DFT results

Q: What does vdW-DF-cx give for Sn substituting for Cd in CdSiP2 (space group I-42d) (1 in 8)?
A: The total spin magnetic moment of the cell is 0.007 μ_B and the maximum site-projected spin moment is 0.001 μ_B.

Q: What does DFT (r2SCAN) give for AgSb₃Te₄ (space group I4/mmm, tetragonal)?
A: The cell volume per atom is 29.8 Å³ per atom.